Simulation summary

According to r²SCAN+rVV10, Np3UTl3S8 in No. 166 has an electrons per atom (filled shells, Np 6d) of 2.0, an electrons per atom (filled shells, Np 5f) of 4.1, a band centre from the Fermi level (filled shells, Np 5f) of -1.00 eV, an electrons per atom (filled shells, S 3p) of 4.5 and a band centre from the Fermi level (filled shells, S 3p) of -3.49 eV.